{"formula": "Mg2Ge2PBi3", "sg": "C2", "case": "+6.75% shear strain between [001] and [010]", "xc": "r²SCAN", "average nearest-neighbor distance [angstrom]": 2.546, "shortest bond length from Ge to its first coordination sphere [angstrom]": 2.356, "maximum first-shell bond length around germanium [angstrom]": 2.373}
{"formula": "RbCN", "sg": "Cc", "case": "on the lattice of KCN", "xc": "GGA-PBEsol", "average nearest-neighbor distance [angstrom]": 1.741, "mean bond length between the Rb site and its 6 nearest neighbours [angstrom]": 2.964}